Calculated properties

At the DFT-PBEsol level, Br4Cl2Cs5Rb (C2/m, monoclinic) shows an ε(0) of 6.
At the DFT-HSE06 level, AsB2P (Cm, monoclinic) shows a mean atomic volume of 13 A^3/atom.
At the BEEF-vdW level, CSiSn6 (P3m1, trigonal) (+1.5% (0001) biaxial strain) shows a computed E_g of 0.0 eV.
According to PBEsol+SOC, AuH5Rb2 (I4mm, tetragonal) (remark: doubtful) has a harmonic mean of the directional hole effective masses of 2.364 mₑ.
According to DFT-r2SCAN, Ga2SiSnSr3 (Imm2, orthorhombic) has a softest optical mode frequency at q = 0 (negative if unstable) of 58.70 1/cm.
At the M06-SX level, TaTi2W3 (P3m1, trigonal) shows a computed E_g of 0.0 eV.
At the DFT-r2SCAN level, Al6As4GaSb3 (C2/m, monoclinic) shows a softest optical mode frequency at q = 0 (negative if unstable) of 38.74 1/cm.
According to DFT-r2SCAN, CaPt2Y (P4/mmm, tetragonal) has an a of 3.483 Å, a unit-cell edge length c of 6.971 Å, a mass per unit volume of 10.19 g/cm³, an average nearest-neighbor distance of 2.983 Å, a shortest Pt–neighbor distance in the first coordination shell of 2.947 Å and a longest Pt–X distance (X = first-shell neighbor) of 3.734 Å.
At the SG4 level, Hf4Mg3Zr2 (P-1, triclinic) (at 4 GPa) shows a mean atomic volume of 21 A^3/atom.
According to TM, CdPdAu6 (I4/mmm) has an E_form of -0.1 eV atom⁻¹.
According to DFT-HSE06, GeSn5C2 (P3m1) has a softest optical mode frequency at q = 0 (negative if unstable) of -72.68 1/cm.
According to N12, Ag2CaO4 (I4_1/a, tetragonal) has a computed E_g of 1.1 eV.